Simulation summary

Q: What does r2SCAN + SOC give for PtNi2V (I4/mmm, No. 139)?
A: The orbital moment per V atom (M ∥ c) is 0.027 Bohr magnetons.

Task: estimate the r2SCAN + SOC result for Fe8TiZr3 (R3m, No. 160).
Answer: orbital moment per Ti atom (M ∥ c) -0.023 Bohr magnetons and orbital moment of Ti for a-axis magnetisation -0.022 Bohr magnetons